Relaxed structures from a DFT study of an O vacancy near the interface of SiO2 on GaN(1-100)

They can include metastable forms and reference structures, such as a clean host or a free molecule. Learned potentials proposed many of the starting structures, and made any amorphous part.

A periodic cell (Ga80H4N80O69Si35, charge +2), relaxed in r2SCAN:
268
Lattice="12.7344 0 0 0 10.3688 0 -0.7418 0.9081 25.2844" pbc="T T T"
N 10.898 4.702 0.424
Ga 10.909 2.728 0.596
N 4.578 4.833 0.632
Ga 1.397 8.039 0.595
N 10.854 9.887 0.648
N 1.464 10.029 0.594
Ga 1.408 2.79 0.686
N 7.718 4.607 0.705
N 1.399 4.742 0.671
Ga 10.936 7.935 0.653
Ga 7.742 8.011 0.693
Ga 4.596 2.874 0.801
Ga 4.553 8.054 0.8
N 4.624 10.007 0.829
Ga 7.735 2.693 0.944
N 7.701 9.978 0.906
Ga 12.523 0.233 1.491
Ga 9.342 5.358 1.548
Ga 12.486 5.42 1.47
N 12.515 2.182 1.577
Ga 2.971 5.474 1.592
N 9.347 7.306 1.629
N 12.555 7.372 1.587
Ga 9.349 0.206 1.722
Ga 2.987 0.274 1.688
N 9.408 2.15 1.728
N 2.985 2.225 1.687
Ga 6.173 5.419 1.655
N 2.922 7.415 1.67
N 6.162 7.362 1.686
Ga 6.151 0.259 1.836
N 6.114 2.198 1.836
Ga 12.512 2.815 3.412
N 2.973 4.802 3.438
N 9.35 4.766 3.425
N 12.507 4.778 3.354
Ga 12.534 8 3.419
N 12.529 9.963 3.378
Ga 2.969 2.846 3.5
Ga 9.374 2.814 3.519
N 6.155 4.793 3.501
Ga 2.942 8.016 3.495
Ga 6.16 7.991 3.519
Ga 9.353 7.963 3.461
N 9.354 9.919 3.529
N 2.966 9.973 3.503
Ga 6.152 2.844 3.605
N 6.151 9.94 3.616
Ga 1.353 5.42 4.332
Ga 10.947 5.411 4.342
Ga 1.353 0.241 4.364
Ga 7.774 0.219 4.448
Ga 10.964 0.214 4.375
N 1.359 2.196 4.385
N 10.964 2.17 4.417
Ga 4.549 5.434 4.396
Ga 7.771 5.413 4.387
N 1.357 7.371 4.417
N 4.54 7.379 4.428
N 7.765 7.357 4.425
N 10.959 7.36 4.394
Ga 4.541 0.239 4.451
N 4.538 2.192 4.464
N 7.778 2.177 4.454
Ga 1.362 2.827 6.211
Ga 10.94 2.82 6.231
N 1.364 4.782 6.197
N 4.56 4.787 6.247
N 7.764 4.775 6.24
N 10.934 4.775 6.207
Ga 1.368 8.008 6.242
Ga 10.95 7.997 6.228
N 1.366 9.963 6.222
N 10.948 9.951 6.231
Ga 4.555 2.835 6.268
Ga 7.771 2.823 6.266
Ga 4.547 8.008 6.259
Ga 7.761 8 6.251
N 4.547 9.958 6.282
N 7.765 9.951 6.283
Ga 2.95 5.424 7.126
Ga 6.168 5.418 7.143
Ga 12.515 5.416 7.136
Ga 2.947 10.603 7.146
Ga 6.158 10.6 7.143
Ga 12.521 10.596 7.144
N 2.95 2.186 7.155
N 6.164 2.186 7.172
N 9.358 2.182 7.194
N 12.52 2.179 7.164
Ga 9.356 5.412 7.152
N -0.202 7.367 7.208
N 2.951 7.376 7.208
N 6.149 7.368 7.174
N 9.362 7.363 7.171
Ga 9.365 10.596 7.158
Ga -0.234 2.828 8.972
Ga 2.961 2.834 8.958
Ga 6.178 2.838 8.982
Ga 9.345 2.827 9.019
N -0.225 4.782 8.994
N 2.953 4.788 8.978
N 6.174 4.787 9.002
N 9.35 4.776 9.012
Ga -0.201 7.996 9.044
Ga 2.953 8.012 9.044
Ga 6.152 8.002 8.996
Ga 9.36 8.005 8.991
N -0.219 9.947 9.002
N 2.956 9.963 9.007
N 6.16 9.953 8.984
N 9.354 9.962 9.008
Ga 4.581 10.594 9.847
N 1.369 2.164 9.87
N 4.569 2.177 9.874
Ga 1.362 5.442 9.89
Ga 4.561 5.435 9.857
Ga 7.77 5.401 9.943
N 7.754 7.353 9.893
Ga 1.352 10.579 9.882
Ga 7.745 10.621 9.877
Ga 10.939 10.601 9.922
N 7.742 2.208 9.969
N 10.935 2.189 9.957
Ga 10.928 5.401 9.95
N 4.549 7.386 9.985
N 10.942 7.356 9.964
N 1.392 7.39 10.079
Ga 1.34 2.876 11.626
Ga 4.598 2.869 11.649
N 1.348 4.821 11.715
N 4.568 4.809 11.678
Ga 7.756 8.025 11.672
N 4.564 9.942 11.738
N 7.714 9.974 11.685
Ga 7.731 2.843 11.816
Ga 10.934 2.841 11.783
N 7.787 4.785 11.83
N 10.909 4.785 11.812
Ga 4.582 7.99 11.827
Ga 10.929 7.99 11.776
N 1.385 9.907 11.794
N 10.955 9.941 11.759
Ga 1.368 7.96 11.979
Ga 2.976 10.713 12.319
N 2.959 2.216 12.513
N -0.162 2.124 12.629
Ga 2.97 5.363 12.62
Ga 9.32 10.585 12.601
N 9.339 2.146 12.66
N 6.097 2.161 12.738
Ga 6.151 5.376 12.677
N 6.215 7.342 12.682
N 9.301 7.43 12.685
Ga -0.222 10.534 12.735
Ga 6.172 10.579 12.685
Ga -0.23 5.347 12.77
Ga 9.357 5.447 12.824
N -0.264 7.306 12.903
N 3.075 7.345 13.074
H 9.366 2.41 13.648
O 2.904 4.414 14.145
Si 2.908 2.833 14.176
O 5.909 4.428 14.216
O 6.033 9.599 14.22
O 9.111 9.803 14.204
Si 0.063 2.728 14.258
O -0.1 4.314 14.269
Si 6.34 8.031 14.305
Si 9.198 8.209 14.284
O -0.058 9.566 14.3
Si 5.754 2.841 14.352
Si 12.164 8.05 14.518
O 9.641 5.109 14.591
O 1.541 2.206 14.768
O 4.273 2.276 14.813
Si 3.531 7.405 14.794
O 7.795 7.643 14.927
O 10.611 7.847 14.96
O 11.701 1.904 15.102
O 5.112 7.28 15.078
O 6.668 2.173 15.459
H 2.556 9.514 15.5
O 3.399 9.027 15.572
O 0.164 7.257 15.708
O 2.734 6.448 15.779
Si 9.494 4.754 16.157
O 8.022 4.152 16.385
Si 11.464 2.319 16.65
O 10.53 3.606 16.633
Si 7.401 2.735 16.783
O 8.41 1.518 17.013
O 0.156 2.7 17.31
O 9.692 5.923 17.251
Si 0.282 7.436 17.339
Si 2.474 6.498 17.422
Si 3.836 9.195 17.373
O 10.879 1.069 17.482
O 0.429 9.062 17.49
O 2.711 10.314 17.632
O 3.54 7.696 17.829
O 5.261 9.625 17.947
O 6.536 3.002 18.096
Si 9.414 1.113 18.18
O 2.973 5.16 18.162
O 11.761 7.014 18.251
Si 1.353 9.915 18.493
Si 10.255 6.506 18.651
O 9.021 10.07 18.764
Si 0.425 2.414 18.886
O 0.657 0.829 19.106
O 9.143 7.58 19.111
O 4.283 3.018 19.179
O 9.394 2.272 19.311
O 1.725 3.186 19.322
Si 3.057 4.034 19.349
Si 5.817 2.628 19.48
O 1.856 8.894 19.61
Si 5.652 9.863 19.57
O 5.997 1.05 19.761
O 11.925 2.942 19.753
Si 8.607 8.926 19.808
O 6.968 8.982 19.949
O 10.465 5.561 19.961
Si 10.566 2.404 20.434
O 4.304 9.551 20.435
O 6.42 3.407 20.765
O 3.142 4.675 20.81
Si 2.922 8.754 20.819
O 10.872 0.916 20.938
O 3.342 7.223 20.898
O 8.175 5.354 21.152
O 5.495 5.813 21.219
O 9.402 9.135 21.212
Si 9.768 5.075 21.352
O 10.063 3.486 21.508
Si 3.903 5.877 21.54
Si 6.713 4.79 21.556
O 12.056 9.001 21.755
Si 10.708 9.925 21.796
O 2.052 9.181 22.087
O 10.361 5.76 22.722
Si 0.579 9.307 22.775
O 3.488 5.792 23.107
O 0.32 10.893 23.095
O 6.721 4.676 23.174
O 10.54 10.432 23.311
O 2.634 0.88 23.843
O 8.217 11.04 23.825
O 5.432 11.067 23.886
O 8.28 6.61 23.953
Si 9.886 6.468 24.114
O 5.635 6.813 24.127
O 0.57 8.441 24.133
Si 9.748 1.038 24.29
Si 1.101 1.292 24.256
Si 6.91 5.855 24.261
O 10.095 2.602 24.367
O 0.798 2.856 24.366
Si 4.044 6.621 24.372
O 10.455 7.928 24.37
Si 6.865 1.166 24.546
Si 4.035 1.297 24.501
O 4.077 2.893 24.542
O 3.479 8.102 24.512
H 7.047 8.722 24.471
O 6.954 2.739 24.665
H 0.689 5.985 24.988

A periodic cell (Ga80H4N80O69Si35, charge +2), relaxed in HSE06:
268
Lattice="12.7344 0 0 0 10.3688 0 -0.7418 0.9081 25.2844" pbc="T T T"
N 10.875 4.69 0.422
Ga 10.893 2.716 0.601
N 4.557 4.833 0.629
Ga 1.379 8.035 0.576
N 1.442 10.024 0.59
Ga 1.394 2.783 0.686
N 7.689 4.607 0.7
N 1.384 4.737 0.674
Ga 10.915 7.926 0.653
Ga 7.724 8.013 0.699
N 10.827 9.884 0.658
Ga 4.576 2.868 0.799
Ga 4.534 8.053 0.805
N 4.599 10.005 0.824
N 7.676 9.984 0.903
Ga 7.716 2.692 0.95
Ga 12.506 0.23 1.496
Ga 9.321 5.357 1.549
Ga 12.473 5.416 1.471
N 12.5 2.18 1.575
Ga 2.954 5.472 1.6
N 9.329 7.305 1.632
N 12.54 7.37 1.575
Ga 9.325 0.206 1.73
Ga 2.967 0.274 1.687
N 2.969 2.225 1.689
N 9.388 2.15 1.727
Ga 6.153 5.421 1.657
N 2.901 7.415 1.666
N 6.144 7.364 1.687
Ga 6.126 0.262 1.835
N 6.094 2.201 1.834
Ga 12.512 2.818 3.414
N 2.978 4.806 3.442
N 9.349 4.77 3.422
N 12.508 4.783 3.354
Ga 12.535 8.001 3.416
N 12.53 9.966 3.377
Ga 2.97 2.848 3.504
Ga 9.372 2.817 3.521
N 6.157 4.798 3.499
Ga 2.942 8.02 3.498
Ga 6.161 7.996 3.524
Ga 9.351 7.966 3.467
N 9.351 9.924 3.531
N 2.969 9.977 3.501
Ga 6.149 2.848 3.607
N 6.152 9.945 3.611
Ga 1.358 5.425 4.338
Ga 10.949 5.417 4.343
Ga 1.357 0.246 4.367
Ga 10.965 0.219 4.377
N 1.359 2.203 4.383
N 10.963 2.178 4.413
Ga 4.556 5.44 4.403
Ga 7.774 5.419 4.392
N 1.358 7.377 4.415
N 4.545 7.386 4.432
N 7.766 7.364 4.431
N 10.961 7.367 4.392
Ga 4.546 0.243 4.457
Ga 7.772 0.225 4.454
N 4.541 2.199 4.465
N 7.776 2.185 4.453
Ga 1.38 2.837 6.213
Ga 10.954 2.831 6.231
N 1.386 4.794 6.202
N 7.785 4.786 6.242
N 10.952 4.788 6.206
Ga 1.39 8.019 6.244
Ga 10.97 8.01 6.229
N 1.389 9.975 6.218
N 10.966 9.964 6.229
Ga 4.576 2.842 6.273
Ga 7.785 2.831 6.27
N 4.589 4.797 6.251
Ga 4.576 8.018 6.269
Ga 7.78 8.011 6.261
N 4.575 9.968 6.283
N 7.781 9.962 6.286
N 2.97 2.199 7.148
Ga -0.199 5.43 7.136
Ga 2.98 5.434 7.13
Ga -0.188 10.61 7.145
Ga 2.975 10.613 7.149
N -0.2 2.196 7.156
N 6.186 2.198 7.179
N 9.374 2.196 7.196
Ga 6.196 5.429 7.159
Ga 9.377 5.423 7.158
N -0.183 7.383 7.208
N 2.978 7.387 7.204
N 6.18 7.381 7.196
N 9.385 7.377 7.18
Ga 6.18 10.608 7.169
Ga 9.383 10.608 7.16
Ga -0.199 2.848 8.967
Ga 2.998 2.844 8.956
Ga 6.208 2.845 8.997
Ga 9.37 2.842 9.023
N -0.195 4.806 8.994
N 3.005 4.804 8.979
N 6.227 4.801 9.016
N 9.385 4.795 9.019
Ga -0.155 8.03 9.04
Ga 3.01 8.034 9.039
Ga 6.205 8.022 9.025
Ga 9.403 8.027 8.999
N -0.175 9.976 8.992
N 3.003 9.976 8.99
N 6.199 9.971 9.008
N 9.389 9.982 9.011
N 1.397 2.192 9.849
N 4.601 2.194 9.869
Ga 4.614 5.444 9.875
Ga 1.409 5.462 9.869
N 7.825 7.374 9.944
Ga 1.421 10.6 9.896
Ga 4.597 10.603 9.898
Ga 7.784 10.629 9.904
Ga 10.983 10.628 9.904
N 7.777 2.221 9.985
N 10.966 2.217 9.952
Ga 7.816 5.417 9.969
Ga 10.96 5.427 9.951
N 4.603 7.395 9.992
N 10.988 7.384 9.985
N 1.44 7.408 10.056
Ga 1.411 2.888 11.61
Ga 4.599 2.855 11.654
N 4.641 4.814 11.696
N 1.408 4.852 11.686
Ga 7.862 8.043 11.731
N 1.441 9.957 11.732
N 4.596 9.966 11.731
N 7.792 9.985 11.731
N 11.006 9.986 11.747
Ga 7.761 2.853 11.833
Ga 10.969 2.873 11.772
N 10.944 4.826 11.827
Ga 4.674 8.036 11.825
Ga 10.999 8.051 11.776
N 7.859 4.804 11.864
Ga 1.484 8.044 11.919
N 2.98 2.249 12.499
N -0.129 2.193 12.622
Ga 3.034 5.399 12.595
Ga -0.128 10.607 12.646
Ga 9.389 10.616 12.623
N 6.123 2.157 12.733
N 9.383 2.173 12.671
Ga -0.152 5.372 12.706
Ga 6.209 5.364 12.712
N 6.33 7.337 12.695
Ga 3.017 10.641 12.684
Ga 6.181 10.566 12.676
N 9.462 7.468 12.835
Ga 9.417 5.46 12.886
N -0.171 7.341 12.898
N 3.155 7.369 13.05
H 9.414 2.437 13.656
Si 2.907 2.881 14.132
O 2.919 4.467 14.116
Si 0.071 2.829 14.241
O -0.101 4.415 14.243
O 6.125 9.575 14.22
O -0.067 9.668 14.248
H 2.919 10.345 14.17
Si 5.768 2.81 14.344
O 6.071 4.381 14.26
Si 6.431 8.018 14.316
O 9.332 9.843 14.266
Si -0.347 8.129 14.42
Si 9.304 8.267 14.404
O 9.582 5.245 14.716
O 1.528 2.342 14.783
O 4.265 2.383 14.82
Si 3.654 7.501 14.754
O 5.227 7.16 15.014
O 7.895 7.721 15.011
O 11.657 2.082 15.092
O 10.794 8.033 15.314
O 6.565 1.982 15.448
O 3.493 8.878 15.599
O 2.871 6.376 15.71
O 0.244 7.44 15.794
O 8.406 3.449 16.198
Si 9.474 4.634 16.199
Si 11.438 2.441 16.65
O 10.842 3.934 16.731
Si 7.32 2.439 16.776
Si 11.806 7.954 16.833
Si 3.605 9.188 17.185
O 7.945 1.071 17.322
O 10.569 1.234 17.265
Si 3.012 6.315 17.264
O 0.136 2.482 17.386
O 9.059 5.65 17.4
O 2.295 10.064 17.503
O -0.263 9.207 17.573
O 4.965 9.735 17.847
O 11.061 7.092 17.909
O 3.488 7.66 17.895
O 6.504 3.117 17.991
O 2.71 5.082 18.141
Si 9.277 0.993 18.196
Si 1.007 9.751 18.452
Si 9.737 6.426 18.642
O 9.266 9.893 18.812
Si 0.345 2.261 18.969
O 4.247 3.225 19.081
O 8.655 7.484 19.171
O 0.545 11.055 19.246
O 9.272 2.18 19.298
Si 5.754 2.736 19.375
O 1.66 3.036 19.408
Si 2.907 3.991 19.41
Si 5.4 9.972 19.435
O 1.575 8.651 19.477
O 5.729 1.158 19.643
O 11.82 2.846 19.759
Si 8.424 8.942 19.82
O 6.801 9.211 19.822
O 10.293 5.628 19.936
O 4.043 9.591 20.27
Si 10.431 2.362 20.43
O 6.372 3.444 20.687
Si 2.704 8.723 20.672
O 2.97 4.724 20.811
O 3.258 7.246 20.878
O 10.685 0.897 20.997
O 8.073 5.38 21.18
O 5.37 5.784 21.182
O 9.212 9.097 21.243
O 9.944 3.501 21.445
Si 9.663 5.091 21.354
Si 6.612 4.798 21.548
Si 3.791 5.904 21.54
O 11.903 8.997 21.755
Si 10.538 9.885 21.82
O 1.863 9.211 21.932
O 10.308 5.742 22.709
Si 0.453 9.326 22.741
O 3.421 5.819 23.107
O 0.245 10.909 23.094
O 6.608 4.673 23.158
O 10.454 10.38 23.341
O 8.175 11.062 23.827
O 2.595 11.223 23.83
O 8.241 6.554 23.932
O 5.398 11.074 23.886
Si 9.845 6.441 24.119
O 5.597 6.812 24.116
O 0.525 8.466 24.097
Si 9.705 1.031 24.31
Si 1.066 1.279 24.25
Si 6.858 5.838 24.258
O 10.073 2.588 24.368
O 0.783 2.845 24.366
Si 4.009 6.627 24.377
O 10.4 7.902 24.372
Si 3.991 1.286 24.496
O 4.021 2.88 24.538
O 3.449 8.105 24.516
H 7.039 8.709 24.471
Si 6.824 1.177 24.551
O 6.912 2.75 24.666
H 0.677 5.974 24.992

A periodic cell (Ga80H4N80O69Si35, charge +1, net moment 1 μB), relaxed in HSE06:
268
Lattice="12.7344 0 0 0 10.3688 0 -0.7418 0.9081 25.2844" pbc="T T T"
N 10.874 4.7 0.42
Ga 10.886 2.725 0.599
N 4.556 4.835 0.634
Ga 1.373 8.043 0.605
N 10.83 9.887 0.65
N 1.443 10.033 0.598
Ga 1.385 2.792 0.688
N 7.694 4.607 0.698
N 1.377 4.744 0.672
Ga 10.912 7.932 0.655
Ga 7.718 8.015 0.697
Ga 4.574 2.875 0.805
Ga 4.531 8.056 0.806
N 4.601 10.01 0.826
Ga 7.712 2.692 0.942
N 7.677 9.984 0.902
Ga 12.5 0.236 1.498
Ga 9.318 5.36 1.548
Ga 12.465 5.421 1.473
N 12.492 2.185 1.573
Ga 2.948 5.477 1.597
N 9.323 7.308 1.625
N 12.531 7.374 1.584
Ga 9.325 0.209 1.724
Ga 2.966 0.279 1.691
N 2.963 2.23 1.683
N 9.384 2.153 1.724
Ga 6.152 5.422 1.656
N 2.9 7.419 1.669
N 6.139 7.365 1.684
Ga 6.127 0.264 1.835
N 6.093 2.203 1.831
N 12.487 4.782 3.348
Ga 12.492 2.819 3.413
N 2.954 4.806 3.434
N 9.33 4.77 3.417
Ga 12.514 8.003 3.421
N 12.509 9.967 3.373
Ga 2.949 2.85 3.501
Ga 9.354 2.817 3.519
N 6.136 4.797 3.493
Ga 2.923 8.021 3.498
Ga 6.14 7.995 3.521
Ga 9.332 7.966 3.463
N 9.333 9.924 3.523
N 2.948 9.978 3.497
Ga 6.131 2.847 3.605
N 6.13 9.945 3.607
Ga 1.334 5.424 4.335
Ga 10.928 5.415 4.342
Ga 1.335 0.245 4.366
Ga 7.752 0.223 4.449
Ga 10.944 0.218 4.376
N 1.339 2.201 4.376
N 7.757 2.182 4.444
N 10.944 2.175 4.407
Ga 4.53 5.438 4.397
Ga 7.751 5.417 4.387
N 1.338 7.376 4.408
N 4.522 7.383 4.42
N 7.745 7.361 4.417
N 10.939 7.364 4.384
Ga 4.522 0.243 4.453
N 4.519 2.198 4.454
Ga 1.346 2.831 6.211
Ga 10.924 2.824 6.23
N 1.347 4.787 6.188
N 4.543 4.791 6.236
N 7.746 4.78 6.229
N 10.92 4.781 6.195
Ga 1.353 8.013 6.241
Ga 10.937 8.003 6.225
N 1.351 9.969 6.209
N 10.933 9.957 6.22
Ga 4.536 2.837 6.267
Ga 7.751 2.826 6.265
Ga 4.53 8.013 6.259
Ga 7.742 8.005 6.25
N 4.529 9.963 6.271
N 7.743 9.956 6.274
N 2.933 2.191 7.141
Ga 2.934 5.428 7.127
Ga 6.149 5.422 7.142
Ga 9.341 5.415 7.144
Ga 12.501 5.421 7.136
Ga 12.51 10.6 7.148
N 6.146 2.191 7.159
N 9.341 2.187 7.179
N 12.503 2.187 7.151
N 2.935 7.38 7.194
N 6.132 7.373 7.162
N 9.348 7.367 7.152
N 12.518 7.373 7.195
Ga 2.931 10.605 7.152
Ga 6.135 10.602 7.154
Ga 9.347 10.599 7.151
Ga -0.239 2.83 8.97
Ga 2.945 2.833 8.957
Ga 6.152 2.836 8.982
Ga 9.329 2.828 9.012
N -0.235 4.788 8.983
N 2.94 4.791 8.964
N 6.157 4.79 8.987
N 9.338 4.778 8.991
Ga -0.199 8.012 9.039
Ga 2.941 8.022 9.041
Ga 6.13 8.012 8.994
Ga 9.351 8.011 8.976
N -0.222 9.96 8.985
N 2.94 9.967 8.985
N 6.132 9.962 8.98
N 9.338 9.967 8.989
N 1.354 2.175 9.856
N 4.551 2.183 9.858
N 7.726 2.207 9.947
N 10.921 2.194 9.937
Ga 1.355 5.448 9.891
Ga 4.544 5.436 9.859
Ga 7.755 5.402 9.924
Ga 10.915 5.405 9.935
N 7.748 7.356 9.861
N 10.935 7.361 9.94
Ga 1.362 10.579 9.919
Ga 4.537 10.593 9.892
Ga 7.722 10.619 9.867
Ga 10.931 10.604 9.901
N 4.535 7.387 9.969
N 1.384 7.394 10.065
Ga 4.544 2.845 11.65
Ga 1.364 2.864 11.627
Ga 7.755 8.032 11.642
N 1.349 4.829 11.706
N 4.551 4.804 11.666
Ga 10.93 8.004 11.748
N 1.37 9.932 11.748
N 10.937 9.95 11.726
N 4.521 9.961 11.717
N 7.705 9.976 11.673
Ga 7.704 2.831 11.8
Ga 10.927 2.839 11.768
N 7.778 4.775 11.794
N 10.894 4.788 11.793
Ga 4.569 8.029 11.818
Ga 1.39 8.014 11.972
N 2.941 2.232 12.512
N -0.176 2.143 12.618
N 9.325 2.142 12.635
Ga 2.973 5.4 12.63
Ga 6.136 5.374 12.635
N 6.229 7.332 12.615
N 9.307 7.42 12.65
Ga 9.309 10.579 12.585
N 6.079 2.146 12.717
Ga -0.228 5.352 12.725
Ga -0.212 10.541 12.685
Ga 6.119 10.549 12.658
Ga 2.948 10.619 12.694
Ga 9.335 5.437 12.795
N -0.259 7.311 12.881
N 3.08 7.375 13.079
H 9.35 2.413 13.618
Si 2.894 2.866 14.149
O 2.889 4.453 14.146
Si 0.042 2.766 14.239
O -0.18 4.346 14.245
O 5.97 4.421 14.176
Si 9.201 8.178 14.248
O 6.064 9.539 14.186
O 9.156 9.77 14.186
H 2.866 10.293 14.178
Si 5.747 2.85 14.315
Si 6.352 7.972 14.251
O -0.211 9.591 14.267
Si 12.13 8.06 14.454
O 9.505 5.07 14.584
O 1.512 2.312 14.782
O 4.269 2.359 14.815
Si 3.597 7.516 14.815
O 7.809 7.607 14.887
O 10.602 7.765 14.941
O 5.165 7.115 14.96
O 11.68 1.941 15.09
O 6.67 2.185 15.427
O 0.15 7.327 15.723
O 3.592 8.918 15.677
O 2.772 6.464 15.774
Si 9.401 4.745 16.148
O 7.943 4.168 16.492
Si 11.403 2.339 16.622
O 10.439 3.599 16.617
Si 7.308 2.735 16.793
O 8.299 1.516 17.081
O 9.656 5.919 17.241
O 0.069 2.745 17.319
Si 0.055 7.62 17.29
Si 3.818 9.197 17.263
Si 2.711 6.458 17.368
O 10.809 1.09 17.453
O 0.383 9.148 17.558
O 2.729 10.322 17.671
O 3.459 7.734 17.955
O 5.218 9.576 17.977
O 6.366 2.985 18.062
Si 9.362 1.11 18.183
O 3.009 5.125 18.156
O 11.665 7.075 18.254
Si 1.396 9.982 18.52
Si 10.157 6.497 18.652
O 9.028 10.045 18.758
Si 0.361 2.461 18.879
O 0.687 0.901 19.107
O 9.054 7.564 19.12
O 9.345 2.24 19.34
O 4.17 2.942 19.251
O 1.603 3.323 19.324
Si 3.007 4.021 19.388
Si 5.732 2.602 19.481
Si 5.596 9.85 19.567
O 1.798 8.948 19.661
O 5.947 1.038 19.772
O 11.861 2.942 19.765
Si 8.563 8.933 19.811
O 10.417 5.568 19.957
O 6.936 9.004 19.967
Si 10.517 2.391 20.449
O 4.279 9.551 20.483
O 6.352 3.424 20.733
O 3.112 4.699 20.821
Si 2.889 8.771 20.839
O 3.291 7.233 20.91
O 10.846 0.915 20.962
O 8.133 5.338 21.142
O 5.458 5.828 21.216
O 9.384 9.129 21.203
Si 9.724 5.072 21.353
O 10.018 3.487 21.51
Si 6.666 4.79 21.544
Si 3.871 5.901 21.551
O 12.029 9.001 21.77
Si 10.679 9.919 21.806
O 2.026 9.176 22.121
O 10.322 5.759 22.716
Si 0.551 9.306 22.792
O 3.464 5.801 23.114
O 0.292 10.89 23.111
O 6.68 4.678 23.16
O 10.501 10.423 23.317
O 2.608 0.892 23.845
O 8.19 11.045 23.828
O 8.251 6.593 23.943
O 5.406 11.075 23.888
Si 9.854 6.46 24.118
O 5.611 6.809 24.125
O 0.535 8.442 24.145
Si 9.72 1.035 24.298
Si 1.077 1.293 24.265
Si 6.88 5.848 24.257
O 10.07 2.595 24.37
O 0.771 2.854 24.368
Si 4.024 6.622 24.383
O 10.416 7.919 24.372
Si 6.838 1.17 24.548
Si 4.009 1.302 24.504
O 4.052 2.894 24.545
O 3.464 8.1 24.52
H 7.02 8.724 24.466
O 6.93 2.742 24.661
H 0.667 5.987 24.991
